| Crystal | Space group | System | Functional | Single-axis r.m.s. atomic displacement √⟨u²⟩ of O at T = 298 K (r2SCAN with Hubbard U) [Å] |
|---|---|---|---|---|
| monoclinic praseodymium nickel oxide Pr8Ni4O17 | C2 | element: O | r2SCAN+U, harmonic | 0.092 |